TASK predicts that an O vacancy near the interface of orthorhombic HfO2(100) on amorphous SiO2 (2.1 Å into the amorphous SiO2 from interface 2, at a site bonded to 2 Si) (remark: one site in one model; a metastable level in HSE06; not converged with the cell's size; the same calculation in HSE06 missed its lab check) has a defect charge transition energy (+2/+1) above the valence band edge of orthorhombic HfO₂ of 1.95 eV.